| Crystal | Space group | System | Method | Formation energy [eV/atom] |
|---|---|---|---|---|
| Ga18In17GdAs36 | P-4m2, No. 115 | - | r2SCAN+rVV10 | -0.39 |
| MoSi63 | P-43m, No. 215 | - | r²SCAN | 0.04 |
| Ag24Pd11Te | Cm, No. 8 | - | r²SCAN | -0.07 |
| Lu3Ti2Pt3 | P63/mcm | no spin | r²SCAN | -1.02 |